{"formula": "orthorhombic La4Cu3Ge", "sg": "Pmm2, orthorhombic", "case": "+2.4% biaxial (001) strain at constant perpendicular cell length", "xc": "HISS", "electronic DOS in a window of about ±0.2 eV centered on the Fermi energy [states/eV per atom]": 0.895}
{"formula": "trigonal PdAgNiSn2", "sg": "P3m1, trigonal", "xc": "DFT (PBEsol)", "bulk modulus B [GPa]": 119}
{"formula": "cubic Zr3AlC", "sg": "Pm-3m, cubic", "xc": "OFR2", "volume per atom [A^3/atom]": 18.2}
{"formula": "monoclinic ScBi3Se4Te2", "sg": "Cm, monoclinic", "xc": "mTASK", "harmonic mean of the directional hole effective masses [mₑ]": 0.674}
{"formula": "rhombohedral BiSbSeTe2", "sg": "R-3m, rhombohedral", "xc": "r2SCAN+rVV10", "electron effective mass m* [mₑ]": 0.10}
{"formula": "cubic Ba2RuInO6", "sg": "Fm-3m, cubic", "case": "+1.5% biaxial (111) strain at constant perpendicular cell length", "xc": "hybrid DFT (HSE06)", "remark": "not the ground state", "average nearest-neighbor distance ⟨dNN⟩ [Å]": 2.169, "d_min(In–first shell) [Å]": 2.175, "first-shell In bond distance (max.) [Å]": 2.175}
{"formula": "tetragonal LuCuIn3", "sg": "I4mm, tetragonal", "xc": "hybrid DFT (HSE06)", "calculated Eg [eV]": 0.00}
{"formula": "Ir2PdMg3", "sg": "Cmmm", "xc": "hybrid DFT (HSE06)", "volume per atom [A^3/atom]": 14.9}
{"formula": "tetragonal KBa2SbO", "sg": "P4/mmm, tetragonal", "xc": "MS1", "harmonic mean of the directional hole effective masses [mₑ]": 0.236}
{"formula": "orthorhombic I4BrF3", "sg": "Imm2, orthorhombic", "xc": "HSE06+D3(BJ)", "calculated Eg [eV]": 1.81}
{"formula": "hexagonal Ru5Ni", "sg": "P-6m2, hexagonal", "xc": "hybrid DFT (HSE06)", "remark": "without LO-TO splitting", "highest phonon wavenumber at q = 0 (without LO–TO splitting) [1/cm]": 265}
{"formula": "tetragonal SrZn3Ga", "sg": "I4mm, tetragonal", "xc": "DFT (LDA)", "remark": "doubtful: it includes the strain energy of another functional's geometry", "ΔEf [eV per atom]": -0.30}
{"formula": "rhombohedral Ga2AlB2Sb5", "sg": "R3m, rhombohedral", "xc": "hybrid DFT (HSE06)", "calculated min. direct gap [eV]": 0.209}
{"formula": "tetragonal YTiO", "sg": "P4/nmm, tetragonal", "xc": "PBEsol+DMFT", "largest local d moment surviving at long times in the paramagnet [Bohr magnetons]": 0.374, "largest instantaneous d-shell moment m_inst [Bohr magnetons]": 1.653, "mass enhancement m*/m": 1.372}
{"formula": "rhombohedral Ti3Si4C7", "sg": "R3m, rhombohedral", "case": "under biaxial strain of -2% in the (10-10) plane", "xc": "DFT (PBEsol)", "remark": "without LO-TO splitting", "highest phonon wavenumber at q = 0 (without LO–TO splitting) [1/cm]": 879}
{"formula": "LaNiSi2", "sg": "R3m", "xc": "hybrid DFT (HSE06)", "electronic DOS in a window of about ±0.2 eV centered on the Fermi energy [states/eV per atom]": 0.411, "average electron speed at the Fermi level [10⁵ m/s]": 4.685}